Calculated properties

We ran ωB97M-V/SMD//B3LYP-D4 with no outer waters on Ge(C₂H₂O₃)(OH)₄²⁻ (aq) (octahedral, singlet, ligand bound by 1 alcohol O and 1 carboxyl O; ligand, in any protonation state: glycolate) and found that its orbital energy of the HOMO is -9.348 eV, its E_LUMO (possibly a diffuse state) is 0.897 eV, its implicit-solvent free energy of solvation is -863.7 kJ/mol and its dipole moment relative to the centre of mass is 4.13 D.
When the band of the antisymmetric Mo-O stretch of O bonded to three Mo and Si (the higher in wavenumber of 2 such; one mode per cell) at the reacting site after the step SiMe3(NMe2) → SiMe3* + NMe2* on Mo(110)-(2×1)-O with O in threefold hollows at half-monolayer coverage (1.1 nm² supercell) is calculated with r2SCAN+rVV10 (remark: not checked against measurements; the product may have lower forms), the out-of-plane IR intensity per cell is 0.0 km/mol.
We ran B3LYP-D4/C-PCM on the third intermediate in the aqueous cleavage of the Si-N bond of Si(NH2)2-NH in the ring Si(NH2)2NH(SiH2NH)3 (a cluster model of silicon nitride) by water (3 further explicit waters, in pure water, associative path; at this point: adduct) and found that its silicon–nitrogen separation along the bond to the leaving group is 2.071 Å, its silicon–oxygen distance in the new bond is 1.611 Å and its ∠(new ligand–central atom–leaving group) is 92 deg.
We ran HSE on S on N's site next to interstitial H in BN (F-43m) (charge +1, spin 1/2, about Cs symmetry, nucleus: N with 1 H at 1.03 Å and 3 B at 1.53 to 1.54 Å, 2.37 Å from the atom with the most spin) (remark: this charge is never the stable one) and found that its isotropic part of the nitrogen-14 hyperfine tensor is 52.4 MHz, its axial part b of the ¹⁴N hyperfine interaction (A∥ = a_iso + 2b) is 10.8 MHz, its ¹⁴N nuclear quadrupole coupling constant is 0.30 MHz, its EFG asymmetry (V_xx − V_yy)/V_zz is 0.22, its net unpaired spin inside the atomic Voronoi polyhedron is 0.159 electrons and its site-projected net spin of s character (PAW sphere) is 0.018 electrons.
When the Sr-N pair (Sr_Hf–N_O) in o-HfO₂ (Pca2₁, orthorhombic) (minimum-energy configuration at every charge state) is calculated with DD-r2SCAN (remark: not checked against measurements), the relaxation volume in charge state 0 is 15.9 Å3.
When gaseous Mo(CO)(PMe3) (name: carbonyl(trimethylphosphine)molybdenum) is calculated with G0W0@ωB97X-D3(BJ)//ωB97X-D3(BJ) (remark: not checked against measurements), the E_B of occupied level 19 (numbered from the HOMO, degenerate levels grouped) is 30.9 eV.
We ran r2SCAN+rVV10 on the band of the scissor of CH2 bonded to C and N (mixed with the antisymmetric deformation of CH3 bonded to C; antisymmetric deformation of CH3 bonded to N; one mode per cell) at the reacting site before the step (O)2Hf(NEtMe)2* + H2O → (O)2Hf(NEtMe)(OH)* + HNEtMe (earlier: Hf(NEtMe)4 binds at O-H and loses NEtMe as HNEtMe, then the grafted group loses NEtMe as HNEtMe to another O-H) on SiO₂ (amorphous, surface OH: 4.1 nm⁻²) (1.5 nm² supercell) (remark: one small patch, and a learned potential made the glass) and found that its band composition (share of the assigned motion) is 49 %.
When Si on Ga's site with added H near the interface of Si3N4 on the polar faces of GaN (d = 5.9 Å into GaN, interface 1: Ga-polar GaN(0001)/Si₃N₄) is calculated with HISS (remark: one site in one model; a metastable level in HSE06; the passivant doesn't stay bonded at the defect; the same calculation in HSE06 missed its lab check), the (+2/+1) charge transition level above the VBM of GaN is 3.26 eV and the (+1/0) charge transition level above the VBM of GaN is 2.51 eV.
When the gas-phase abstraction Ru(cod)(CO)3 + OH → Ru(cyclo[CH2CH2CHCHCH2CHCHCH])(CO)3 + H2O (cod: 1,5-cyclooctadiene) is calculated with transition-state theory with Eckart tunneling on PBE0-D3(BJ)//ωB97X-D3(BJ) (remark: not checked against measurements; overstated, as the saddle lies below the reactants), the log10 k_HPL at 100 °C (k in cm³/molecule/s) is -9.9, the log10 k_HPL at 200 °C (k in cm³/molecule/s) is -10.5, the log10 k_HPL at 300 °C (k in cm³/molecule/s) is -10.9 and the log10 k_HPL at 400 °C (k in cm³/molecule/s) is -11.1.
We ran HSE06 ΔSCF on r2SCAN+rVV10 geometries on a Ti atom (in C9H21O3Ti; bonded to 3 O, and to 2 O of the surface) of the adsorbed product of the step Ti(OiPr)4 → Ti(OiPr)3* + OiPr* on clean anatase TiO₂(101) surface (surface coverage 0.86 nm⁻²) (remark: not checked against measurements; the product may have lower forms; less sure for a transition metal in a compound) and found that its core-level Ti 2p3/2 binding-energy shift (relative to Ti bonded to 4 O in gaseous Ti(OiPr)4) is 1.13 eV.
We ran HSE06-D3(BJ)//r2SCAN+rVV10 on the ligand transfer O* + GeF4 → O-GeF3* + F*, which hands F to a top Zn atom (originally bonded to 3 O) on bare (101̄0) face of hexagonal wurtzite ZnO (surface unit cell of 1.34 nm²) (remark: not checked against measurements) and found that its reactant adsorption energy before reaction (negative means binding) is -2.52 eV and its reaction energy from the separated reactants to the product is -2.07 eV.
We ran rev-vdW-DF2 on the enol tautomer of acetylacetone on pristine IrO₂(110) (molecular adsorbate, areal density 0.83 nm⁻²) (remark: the thin slab distorts; at best metastable, as a reacted form is lower in r2SCAN+rVV10) and found that its shortest bond length between an C atom of the adsorbate and an Ir atom of the surface is 2.09 Å.
When F on O's site next to Hf on Al's site in α-Al2O3 (R-3c) (charge +1, spin 1/2, about C1 symmetry, nucleus: O with 4 Al at 1.88 to 2.04 Å, 3.03 Å from the atom with the most spin) is calculated with r2SCAN on HSE06 geometries (remark: in a test radical the isotropic part was over 25% off the all-electron value), the isotropic hyperfine interaction with the oxygen-17 nucleus is -35.1 MHz and the electron–nuclear dipolar coupling constant T for ¹⁷O (A∥ = A_iso + 2T) is -3.09 MHz.
When the metal atom (of those within 4 Å) whose 1s level changes most at interstitial H (charge +1) in amorphous mixed oxide of indium, gallium and zinc in the atomic proportions 2:1:2 is calculated with LAK ΔSCF on r2SCAN geometries (remark: not checked against measurements; a learned potential made the glass; some sites aren't minima in HSE06; some sites include a lasting rearrangement of the glass), the site-to-site variation (1σ) in the Zn 2p core-level shift across the 14 sites where the atom in question is Zn is 0.38 eV.
We ran r2SCAN ΔSCF on r2SCAN+rVV10 geometries on a surface N atom (bonded to 5 Ti, and to Si of the adsorbate; 0.3 Å above the adsorbate-free surface's top heavy atom) beside intact adsorbed Si(nPr)(OMe)3 on bare, unpassivated (100) TiN (surface coverage 0.56 nm⁻²) (remark: its lab check passed, but had no case like this) and found that its E_B(N 1s) (E_F = 0, calibrated to one experimental line) is 397.26 eV, its ΔBE(N 1s) vs. the substrate peak is 0.04 eV, its N 1s XPS shift due to initial-state effects, measured from the substrate's own peak is -0.24 eV and its final-state term of ΔE_B(N 1s) relative to the substrate peak is 0.28 eV.
We ran r2SCAN+rVV10 on the reaction Si-N + HBr → Si-Br + H-N of one molecule with one Si-N bond in glassy Hf₂Si₂O₅N₂ (at one 1.75 Å bond picked for a low transition state and as typical, with the attacked Si bonded to 2 O and 2 N, and the leaving N to 3 Si at angles of 110° and 120° to the bond) (remark: a learned potential made the glass) and found that its calculated zone-centre energy gap of the cell prior to the molecule's arrival is 3.23 eV and its calculated reactant-state energy gap of the cell at the Gamma point (molecule alongside) is 3.20 eV.
We ran G0W0@ωB97X-D3(BJ)//ωB97X-D3(BJ) on gaseous SrH2 (name: strontium dihydride) and found that its E_B of occupied level 1 (numbered from the HOMO, degenerate levels grouped) is 7.6 eV.
When the band of the Si-H stretch of SiH3 bonded to Si (the lower in wavenumber of 2 such; one mode per cell) at the reacting site after the step Si2H6(g) → Si2H5* + H* (at the two atoms of one dimer (bare Si and bare Si)) on clean (001) surface of Si₀.₅Ge₀.₅, 2×1-reconstructed (2.5 nm² supercell) is calculated with rev-vdW-DF2 (remark: not checked against measurements; the product may have lower forms), the out-of-plane IR intensity per cell is 12 km/mol.
We ran RPBE on r2SCAN geometries on Ti-site Si in TiRu (Pm3̄m, cubic) (Δμ_i ≤ 0 and vacancy E_f ≥ 0 as the only bounds on the rich limits, no limits from other compounds) (remark: not checked against measurements) and found that its heat of solution of bulk silicon at the Ru-rich limit is -1.64 eV and its heat of solution of bulk silicon at the Ti-rich limit is -0.16 eV.
We ran GGA-PBEsol on cleavage through a sheet of Cr on Co sites in the (0001) plane of Co (P63/mmc) (4.78 Cr per nm² or 1 per 4 primitive cells of the plane, neutral cell, cut between atomic planes 1.98 Å apart) and found that its rigid-body separation energy E_sep at a crack opening of 0.25 Å is 0.433 J/m^2, its rigid-body separation energy E_sep at a crack opening of 0.45 Å is 1.100 J/m^2, its rigid-body separation energy E_sep at a crack opening of 0.55 Å is 1.467 J/m^2, its rigid-body separation energy E_sep at a crack opening of 0.65 Å is 1.833 J/m^2, its rigid-body separation energy E_sep at a crack opening of 0.9 Å is 2.685 J/m^2 and its rigid-body separation energy E_sep at a crack opening of 1.4 Å is 3.956 J/m^2.
We ran HISS on the H interstitial in MgO (net magnetization 0 μB (q = +1), 1 μB (q = 0)) (remark: one charge is never the lowest (negative U); from an extrapolated curve; such values missed their lab check) and found that its ΔE_rel at q = 0, initial geometry q = +1 is 3.28 eV.
When an unsupported 6-cation-layer slab model of the rutile (P42/mnm) GeO₂ (110) surface (p(2×1), clean surfaces, 2 substitutional Sc at Ge sites with 1 O vacancy per 36 Å² cell, dopants in the middle of the film) is calculated with r2SCAN on r2SCAN+rVV10 geometries (remark: not checked against measurements), the solution energy (taking up bixbyite Sc2O3 and giving off rutile GeO2) is 1.514 eV per Sc and the magnitude of the change in the vacuum-level step ΔE_vac due to doping is 0.71 eV.
When rutile TiO₂ codoped with 1 Lu_Ti and 1 Ta_Ti per 16 f.u. (most stable configuration found, cell and ions fully relaxed, Cm symmetry) is calculated with r2SCAN+rVV10 (remark: not checked against measurements; the rutile cell can't hold a distortion that may lower it; 4f levels left out), the O character of the VBM is 0.97, the Ti character of the CBM is 0.88, the O character of the CBM is 0.06 and the Ta character of the CBM is 0.06.
We ran HSE on Ga on Al's site next to interstitial N in wurtzite AlN (P63mc) (charge +2, spin 1/2, about C1 symmetry, nucleus: N with 1 N at 1.18 Å and 1 Al at 1.94 Å, part of the defect and with the most spin) and found that its p-projected spin magnetization within the atom's PAW sphere is 0.395 electrons.